Simulation summary

We ran DFT-r2SCAN on Zr4AlC2As [P-6m2, no. 187] and found that its electronic density of states near the Fermi level (within about 0.2 eV) is 0.439 states/eV per atom.